Simulation summary

indium monophosphide (space group F4̄3m), under uniaxial tension along [100], all other stress components relaxed; r²SCAN; In-P bond length (most elongated bond of this type) under a tensile strain of 0% 2.558 Å; In-P bond length (most elongated bond of this type) under a tensile strain of 1% 2.560 Å; In-P bond length (most elongated bond of this type) under a tensile strain of 2.5% 2.564 Å; In-P bond length (most elongated bond of this type) under a tensile strain of 5% 2.573 Å; In-P bond length (most elongated bond of this type) under a tensile strain of 7.5% 2.583 Å; In-P bond length (most elongated bond of this type) under a tensile strain of 10% 2.595 Å